Calculated properties

| formula | space group | functional | reflectance dip wavelength [nm] | dip reflectance [%] |
|---|---|---|---|---|
| ordered Sr0.25Ca0.75Si | No. 25 | r2SCAN meta-GGA | 420 | 38 |